rev-vdW-DF2 gives CCHCHCC* on Rh(211) a shortest adsorbate-to-substrate C–Rh bond distance of 1.98 Å, a maximum C–C bond distance in the adsorbate of 1.46 Å and a maximum C-H bond length within the adsorbate of 1.10 Å.